DFT results

According to r2SCAN+rVV10//rev-vdW-DF2, dissociation of adsorbed NH2 into NH* and H* on Si-terminated t-MoSi2(112) (tetragonal) (remark: not checked against measurements) has a surface reaction energy ΔE, each adsorbate in its own cell of -0.12 eV.
At the r2SCAN+rVV10//rev-vdW-DF2 level, CuCl* dissociation to Cu* and Cl* on the Cu(111) surface (remark: this method puts whole depositions too far uphill) shows a surface reaction energy ΔE, each adsorbate in its own cell of 0.04 eV.
At the r2SCAN+rVV10//rev-vdW-DF2 level, surface scission of the Al–N(CH3)2 bond, Al(N(CH3)2)* → Al* + N(CH3)2*, on RhAl(110) with mixed Al/Rh termination (remark: this method puts whole depositions too far uphill) shows a surface reaction energy ΔE, each adsorbate in its own cell of 0.86 eV.
According to r2SCAN+rVV10//rev-vdW-DF2, cyclo[C(CHCH)CHCHCHCHCH]_ad + O_ad → cyclo[C(CHCH)CCHCHCHCH]_ad + OH_ad on the (10-15) surface of Ru (remark: not checked against measurements) has a surface reaction energy ΔE, each adsorbate in its own cell of 0.21 eV.
According to r2SCAN+rVV10, the reaction PhCOOH → C7H5O2* + H* (PhCOOH = benzoic acid) on amorphous Si3N4 with 4.3×10¹⁴ cm⁻² NH2 and 4.3×10¹⁴ cm⁻² NH (surface cell area 1.16 nm²) (remark: not checked against measurements; its edge-sharing tetrahedra may be unusually reactive; one patch of a glass that a learned potential made; the slab has a lower form) has a reaction energy with the products still adsorbed, referenced to the separated reactants of -1.39 eV.
At the rev-vdW-DF2 level, the reaction Ti(N(CH3)2)(NH)* → Ti(N(CH3)2)* + NH* on N/Ti-terminated TiN(100) (remark: this method puts whole depositions too far uphill) shows a surface reaction energy ΔE, each adsorbate in its own cell of 2.44 eV.
At the rev-vdW-DF2 level, the reaction Ti(N(CH3)2)3(Cp)* → Ti(cyclo[CCHCHCHCH])(N(CH3)2)3* + H* on Si-terminated C54-TiSi2(111) (remark: this method puts whole depositions too far uphill; the surface itself rearranges) shows a surface reaction energy ΔE, each adsorbate in its own cell of -0.01 eV.
At the r2SCAN on r2SCAN+rVV10 geometries level, the reaction Al-N + H2O → Al-OH + H-N of one molecule with one Al-N bond in vitreous Al3O3N (for a single site chosen for its low-energy transition state, bond length 1.87 Å, the Al under attack bound to 3 O and 1 N and the departing N to 4 Al, Al–N–Al angles to the bond 87°, 116° and 129°) (remark: the same calculation in r2SCAN+rVV10 missed its lab check on reaction energies; a learned potential made the glass; other bonds change too; the search is unsure in glasses with a metal; the attacked bond doesn't fully break) shows a ΔE_rxn (vs. free molecule + empty glass, negative = favourable) of 0.44 eV.
At the RPBE//r2SCAN+rVV10 level, the reaction Cl* + H* → HCl(g) (recombinative desorption) at neighbouring atoms of two dimers in one row (Ge-Cl and Ge-H) on otherwise H-covered Si(001)-2×1, with its top two layers of Ge (2.36 nm² supercell) (remark: not checked against measurements) shows a reaction energy ΔE_r to the isolated products of 1.70 eV, a ΔE_r to the adsorbed product state, prior to desorption of 1.69 eV and an E_des (product) of 0.00 eV.
According to HSE06-D3(BJ)//r2SCAN+rVV10, the reaction O-H* + HfCp2Cl2 → O-Hf(C5H5)2Cl* + HCl (HfCp2Cl2 = dichlorobis(cyclopentadienyl)hafnium) at a full inhibitor layer of aniline (bound by aniline + OH* → C6H6N* + H2O; 4.2 per nm²), less one molecule per cell, on amorphous HfO2 surface with an OH density of 6.7 nm⁻² (surface cell area 1.19 nm²) (remark: not checked against measurements; a surface atom is drawn up, over an unknown barrier; one patch of a glass that a learned potential made) has an E(separated products) − E(separated reactants) of 1.60 eV.
According to RPBE//rev-vdW-DF2, splitting of chemisorbed CH3CH2CH2 into adsorbed CH3CH2CH and a hydrogen adatom on Si-terminated TaSi2(10-12) (remark: not checked against measurements) has a surface reaction energy ΔE, each adsorbate in its own cell of 0.41 eV.
According to rev-vdW-DF2, the loss of one H atom from adsorbed HCO to the Mo(321) surface, leaving CO* and H* (remark: not checked against measurements) has a surface reaction energy ΔE, each adsorbate in its own cell of -0.43 eV.
At the ωB97M-V//r2SCAN+rVV10 level, the reaction H(g) + CH3* → CH4(g) (abstraction by a radical) at a surface Si atom at a step's edge on otherwise H-terminated 4H-SiC(000-1) with bilayer steps (co-adsorbed H on an adjacent Si, slab supercell with 2.62 nm² surface area per side) (remark: not checked against measurements) shows an E(separated products) − E(separated reactants) of -0.89 eV.
At the rev-vdW-DF2//r2SCAN+rVV10 level, the reaction O-H* + GaCl3 → O-GaCl2* + HCl on amorphous SiO2 surface with an OH density of 4.1 nm⁻² (surface cell area 1.45 nm²) (remark: not checked against measurements; one patch of a glass that a learned potential made; the reference surface relaxed to a lower form; the slab has a lower form) shows a reaction energy with the products still adsorbed, referenced to the separated reactants of -0.36 eV, an E(separated products) − E(separated reactants) of -0.03 eV and a byproduct desorption energy, E_des of 0.33 eV.
At the ωB97M-V//r2SCAN+rVV10 level, the reaction O-H* + MoO2Cl2 → O-MoOCl2(OH)* on a-WO3 surface (4.1 OH nm⁻²) representing the native oxide of tungsten (surface cell area 1.46 nm²) (remark: not checked against measurements; one patch of a glass that a learned potential made) shows a reaction energy with the products still adsorbed, referenced to the separated reactants of -0.69 eV.
According to r2SCAN+rVV10//rev-vdW-DF2, the reaction CCHCHCCHC* → CHCCHCHC* + C* on Rh(111) precovered with 4.0 CO per nm² (supercell area of 1.01 nm²) (remark: not checked against measurements; the slab's lower magnetic state isn't used) has a surface reaction energy ΔE, each adsorbate in its own cell of 0.20 eV.
According to r2SCAN+rVV10, the etch step (*Si)2(*SiH)SiH + H(g) → (*Si)2SiH2 + *SiH• (H• breaking the Si-Si dimer bond; biaxially strained by -2%) on Si(100)-2×1 with the dangling bond of every dimer atom saturated by one H (cell area 1.14 nm²) (remark: not checked against measurements) has an energy change on forming the product from the separated reactants of -1.27 eV.
At the optB88-vdW//r2SCAN+rVV10 level, the reaction N-H* + Hf(MeCp)2Me(OMe) → N-Hf(MeCp)2(OMe)* + CH4 (Hf(MeCp)2Me(OMe) = methoxo(methyl)bis(methylcyclopentadienyl)hafnium) on AlN(0001) with every outermost Al atom capped, 75% by NH2 and 25% by NH3 (surface cell area 1.00 nm²) (remark: not checked against measurements; the polar slab has an unscreened field) shows a reaction energy with the products still adsorbed, referenced to the separated reactants of -0.39 eV, an E(separated products) − E(separated reactants) of -0.06 eV, a reaction energy between isolated reactants and isolated products, surface annealed of -0.18 eV and a byproduct desorption energy, E_des of 0.33 eV.
According to r2SCAN+rVV10//rev-vdW-DF2, the surface reaction MoO(HCl)(NH)Cl3(ads) → MoO(NH)Cl3(ads) + HCl(ads) on Mo/N-terminated β-Mo2N(001) (remark: this method puts whole depositions too far uphill; may include the slab's own magnetism) has a surface reaction energy ΔE, each adsorbate in its own cell of -1.31 eV.
At the RPBE//rev-vdW-DF2 level, the reaction H2* → 2 H* on Ni(111) (remark: not checked against measurements) shows a surface reaction energy ΔE, each adsorbate in its own cell of -0.76 eV.
According to r2SCAN on r2SCAN+rVV10 geometries, the reaction Si-O + HCl → Si-Cl + H-O of one molecule with one Si-O bond in organosilicate glass (SiCOH) with 25% of the bridging O atoms replaced by CH2 (Si32C16O48H32 supercell) (one representative site, d(Si–O) = 1.62 Å, ∠Si–O–Si = 142°, attacked Si bound to 3 O + 1 C, leaving O to 2 Si) (remark: the same calculation in r2SCAN+rVV10 missed its lab check on reaction energies; the glass is a bond-switching model; the attacked bond doesn't fully break) has a ΔE_rxn (vs. free molecule + empty glass, negative = favourable) of 1.73 eV.
According to rev-vdW-DF2//r2SCAN+rVV10, the reaction Mo(C6H6)2 → Mo(C6H6)* + C6H6 at a full inhibitor layer of acetic acid (bound by AcOH + OH* → C2H3O2* + H2O; 5.4 per nm²) on amorphous Al2O3 surface with an OH density of 7.2 nm⁻² (surface cell area 1.11 nm²) (remark: not checked against measurements; a structure isn't fully relaxed; one patch of a glass that a learned potential made; the reference layer relaxed to a lower form; the separated products may be too high; the slab has a lower form) has an E(separated products) − E(separated reactants) of 3.18 eV.
At the rev-vdW-DF2 level, splitting of chemisorbed SiH2 into adsorbed SiH and a hydrogen adatom on Si-terminated NbSi2(10-12) (remark: not checked against measurements) shows a surface reaction energy ΔE, each adsorbate in its own cell of -0.38 eV.
According to HSE06-D3(BJ)//r2SCAN+rVV10, the reaction H2S(g) → SH* + H* (dissociative adsorption) at two atoms of one trimer (bare As and bare As) on bare InAs(111)B-(2×2) (1.92 nm² supercell) (remark: not checked against measurements; other bonds change too) has an E(product) − E(separated reactants) of 1.12 eV.
According to r2SCAN+rVV10//rev-vdW-DF2, adsorbed Ti(CH3)F3 + adsorbed H → adsorbed TiF3 + adsorbed CH4 on Al-terminated Al3Ti(110) (remark: this method puts whole depositions too far uphill; may include the slab's own magnetism) has a surface reaction energy ΔE, each adsorbate in its own cell of 0.10 eV.
At the RPBE//r2SCAN+rVV10 level, the reaction O-H* + InEt3 → O-InEt2* + C2H6 (first ligand exchange) on hydroxylated rutile SnO2(110) with 4.7 terminal OH and 4.7 μ-OH per nm² (1.29 nm² supercell) (remark: not checked against measurements; sensitive to the slab's thickness) shows an E_rxn at the most stable site found (separated products vs. separated reactants) of -1.33 eV.
At the RPBE//rev-vdW-DF2 level, the ligand-loss step on Al/Sc-terminated Al3Sc(111) (Sc(CH3C(CH2)CH3)Br2* → ScBr2* + CH3C(CH2)CH3*) (remark: this method puts whole depositions too far uphill) shows a surface reaction energy ΔE, each adsorbate in its own cell of 0.31 eV.
According to rev-vdW-DF2, splitting of chemisorbed TaHCl4 into adsorbed TaCl4 and a hydrogen adatom on Al-terminated Al3Ta(110) (remark: this method puts whole depositions too far uphill; the program warned about an electronic state) has a surface reaction energy ΔE, each adsorbate in its own cell of -0.09 eV.
At the rev-vdW-DF2 level, breakdown of CCHCHCHCCC already adsorbed on Al/Ni-terminated NiAl(110) into CCHCHCHC* and C2* (remark: not checked against measurements) shows a surface reaction energy ΔE, each adsorbate in its own cell of -0.13 eV.
At the optB88-vdW//rev-vdW-DF2 level, SiClF3* dissociation to SiF3* + Cl* on the NiSi(111) surface exposing both Ni and Si (remark: not checked against measurements) shows a surface reaction energy ΔE, each adsorbate in its own cell of -1.30 eV.
At the RPBE//rev-vdW-DF2 level, the elementary step Ru(C2H5)Cl(CO)3* + * → RuCl(CO)3* + C2H5* on Al-terminated RuAl(100) (remark: this method puts whole depositions too far uphill) shows a surface reaction energy ΔE, each adsorbate in its own cell of -0.69 eV.
At the optB88-vdW//rev-vdW-DF2 level, the elementary step CH2CHCH2* + * → CH2CH* + CH2* on Si-terminated NiSi2(111) (remark: not checked against measurements) shows a surface reaction energy ΔE, each adsorbate in its own cell of 0.77 eV.